Calculated properties

the (101) PtCu4 surface (I4/mmm) (10.8-Å-thick slab) was studied in BEEF-vdW (remark: doubtful: it includes the strain energy of another functional's geometry), where its surface energy equals 1.5 J/m2. AuIn4Sb (R-3m) was studied in HSE (remark: doubtful: it includes the strain energy of another functional's geometry), where its formation energy equals -0.1 eV/atom. BaIr2Sn2 (P4/nmm) was studied in PET-MAD-S 1.6 (machine-learned potential), where its formation energy equals -0.5 eV/atom. Within GGA-PBEsol, Zr6MnSi2 (P-62m) is found to have a density of states within about 0.4 eV of the Fermi level of 1.005 states/eV per atom, a shear modulus (Hill average) of 50.87 GPa, a Young's modulus (Hill average) of 134.8 GPa, an elastic constant C11 of 206.7 GPa, an elastic constant C12 of 84.18 GPa and an elastic constant C13 of 110.8 GPa. Within vdW-DF-cx, NbVAu (Cmmm) is found to have a density of states within about 0.4 eV of the Fermi level of 0.798 states/eV per atom. A chromium substitutional on ruthenium in Ru2B3 (P6_3/mmc) (site fraction 1/16) was studied in r2SCAN+rVV10, where its substitution energy equals 0.4 eV. the (11-20) CaMg5As4 surface (P-3m1) (8.6-Å-thick slab) was studied in r²SCAN, where its ionization energy equals 4.5 eV. the (100) LaRuNAs surface (P4/nmm) (6.1-Å-thick slab) was studied in r²SCAN, where its calculated band gap equals 0.0 eV. Within r2SCAN+D3(BJ), a gold substitutional on platinum (site 3 of 3) in Pt3SnSeS7 (Cm) (x_Au = 8.33%) is found to have a net spin moment of the cell of 1 μB and a largest spin moment on one atom of 0.223 μB. Within GGA-PBEsol, a nickel substitutional on silver in LaAgCdP2 (P3m1) (site fraction 1/9) is found to have a substitution energy of 0.2 eV. Within HSE06+D3(BJ), SnWMoSe5S (Cm) is found to have a calculated band gap of 0.4 eV. As2O3 (C2) was studied in rVV10, where its hole mass (harmonic mean over directions) equals 1.540 m_e. A mercury substitutional on indium in CoNi2InSb (P-6m2) (site fraction 1/6) was studied in r²SCAN, where its spin polarisation near the Fermi level equals -21.40 % and its largest spin moment on one atom equals 0.721 μB. A neutral sulfur vacancy in Cu2HfSSe2 (P-1) (calculated in a cell of 24 atoms) was studied in r²SCAN, where its mean outward shift of the defect site's first shell of neighbours equals -0.101 Å and its largest shift of a host atom equals 0.361 Å. A neutral sulfur vacancy in ordered In0.5Ga0.5S (I4/mcm) (32-atom supercell, referenced to the pure elements) was studied in GGA-PBEsol, where its formation energy equals 2.3 eV. Within GGA-PBEsol, the (010) ordered Ga0.8Al0.2As surface (Cm) (6.0-Å-thick slab) is found to have an ionization energy of 5.1 eV. Within PET-OMat-S+D3(BJ) (machine-learned potential), SiGeSb2Se6 (R3) is found to have a bulk modulus of 30 GPa. Within r2SCAN+SOC, the (001) LaSn surface (Cmcm) (8.8-Å-thick slab) is found to have a density of states within about 0.2 eV of the Fermi level of 0.721 states/eV per atom. Within GGA-PBEsol, a germanium substitutional on tin (site 2 of 2) in Mn2CoSn3 (Cmmm) (site fraction 1/18) is found to have a lattice constant a of 5.275 Å, a lattice constant b of 9.038 Å, a lattice constant c of 4.349 Å, a mean distance from the doped site to its 6 nearest neighbours of 2.576 Å and a change in volume per atom of -1.104 %. Within r²SCAN, Co2P2O7 (C2/m) is found to have a largest spin moment on one atom of 2.739 μB. A neutral Pt-on-Ca antisite in Ca2PtO4 (Pbam) (28-atom cell) was studied in DFT-LDA, where its calculated widest gap near the Fermi level equals 0.786 eV and its calculated gap between filled and empty levels equals 0.786 eV. TaNbMo2Co10Al2 (Imm2) was studied in HSE, where its formation energy equals 0.3 eV/atom. A silver substitutional on palladium in delta-Pd2Al3 (x_Ag = 3.57%) was studied in r²SCAN, where its density of states within about 0.4 eV of the Fermi level equals 0.218 states/eV per atom. the (010) BeGeN2 surface (Pna2_1) (5.9-Å-thick slab) was studied in r²SCAN, where its surface energy equals 2.1 J/m2. Within GGA-PBEsol, the (100) LiAgMoO4 surface (I-4) (10.1-Å-thick slab) is found to have an ionization energy of 6.8 eV. Within r²SCAN, the (100) Pd6CuAs surface (I4/mmm) (6.1-Å-thick slab) is found to have a work function of 5.0 eV. A sodium substitutional on yttrium in A-type Y2O3 (site fraction 1/18) was studied in r²SCAN, where its substitution energy equals 9.2 eV. Within r²SCAN, a neutral lead vacancy in HgPb2Br4 (C2/m) (calculated in a cell of 35 atoms) is found to have a mean outward shift of the defect site's first shell of neighbours of 0.053 Å and a largest shift of a host atom of 2.102 Å. the (001) Sc5Sb4Te surface (I4/m) (11.6-Å-thick slab) was studied in HSE (remark: doubtful: it includes the strain energy of another functional's geometry), where its surface energy equals 0.5 J/m2. Within r²SCAN, Cr substituting for Au in A15 Ta3Au (Pm-3n) (1 in 8) is found to have a density of states within about 0.4 eV of the Fermi level of 0.962 states/eV per atom. Hf4CN3 (P4/mmm) was studied in r2SCAN+D3(BJ)+SOC, where its density of states within about 0.2 eV of the Fermi level equals 0.260 states/eV per atom. Sr2Pt2Al3GaSi2 (C2) was studied in SG4, where its formation energy equals -0.7 eV/atom.